Computed values

According to PBE+D3(BJ), an ultrathin sheet of Bi1 Sb1 Se1 Te2 (space group R3m, no. 160) (2L) (remark: doubtful) has an ionization potential (IP) of 5.45 eV.